First-principles data

CCSD(T)//ωB97X-D3(BJ) run on gas-phase dissociative electron attachment e⁻ + SiMeI2 → SiMeI⁻ + I (remark: not checked against measurements) finished: thermochemical threshold at 0 K = 0.64 eV
PBE0-D3(BJ)//ωB97X-D3(BJ) run on the gas-phase dissociative ionization e⁻ + Fe(CO)3(NH3) → Fe(CO)2(NH3)⁺ + CO + 2 e⁻ (remark: not checked against measurements) finished: thermochemical threshold at 0 K = 7.55 eV
r2SCAN-D4//ωB97X-D3(BJ) run on gas-phase dissociative electron attachment e⁻ + SiMe3(nBu) → SiMe2(nBu)⁻ + CH3 (remark: not checked against measurements) finished: thermochemical threshold at 0 K = 2.86 eV
PBE0-D3(BJ)//ωB97X-D3(BJ) run on neutral loss of CO on electron ionization of gaseous W(CO)3(NH3) (products: W(CO)2(NH3)⁺ + CO + 2 e⁻) (remark: not checked against measurements) finished: thermochemical threshold at 0 K = 9.54 eV
ωB97M-V//ωB97X-D3(BJ) run on gas-phase dissociative electron attachment e⁻ + AlH3(SMe2) → AlH3⁻ + Me2S (remark: not checked against measurements) finished: thermochemical threshold at 0 K = 0.62 eV
ωB97M-V//ωB97X-D3(BJ) run on GeH2Br⁻ formation by electron attachment to gas-phase GeH2Br2 with loss of a neutral bromine atom (remark: not checked against measurements) finished: thermochemical threshold at 0 K = 0.91 eV
ωB97M-V//ωB97X-D3(BJ) run on AlI2⁻ formation by electron attachment to gas-phase AlI3 with loss of a neutral iodine atom (remark: not checked against measurements) finished: thermochemical threshold at 0 K = 0.54 eV
CCSD(T)//ωB97X-D3(BJ) run on gas-phase ion-pair dissociation e⁻ + WH2Cl → WH2⁺ (rearranged) + Cl⁻ + e⁻ (remark: not checked against measurements) finished: thermochemical threshold at 0 K = 9.09 eV